{"formula": "fluorinated m-HfO2(-111) slab with F coverage of 18.3 nm⁻²", "case": "one impact of a neutral 75 eV Ar atom, straight down the normal, aimed 1.14 Å off the F atom sitting 1.0 Å above the top and 1.30 Å off the Hf atom sitting 0.5 Å below the top, slab at 0 K, at the point of strongest force on the projectile", "xc": "r2SCAN", "remark": "not checked against measurements; one trajectory, not a mean", "potential energy relative to the slab at rest and the projectile at infinity [eV]": 25.40}
{"formula": "a-SiO2 with 2.1 OSiMe3/nm² and 2.1 OH/nm²", "case": "B atom (in BCl2; bonded to 2 Cl, and to C of the surface) of reacted BCl3 (split into CH3BCl2 (with CH3 from the slab, with no bond to the surface) and Cl (on Si)), at a coverage of 0.69/nm²", "xc": "r2SCAN ΔSCF on r2SCAN+rVV10 geometries", "remark": "not checked against measurements; one small patch, and a learned potential made the glass; the surface is metastable, as it has a lower form; other products may be lower", "E_B(B 1s) − E_B(B 1s of B bonded to 3 Cl in gas-phase BCl3) [eV]": -2.49, "initial-state B 1s chemical shift referenced to B bonded to 3 Cl atoms in the free BCl3 molecule [eV]": -1.92, "screening contribution to the B 1s binding energy shift with respect to B bound to 3 Cl atoms in gaseous BCl3 [eV]": -0.57}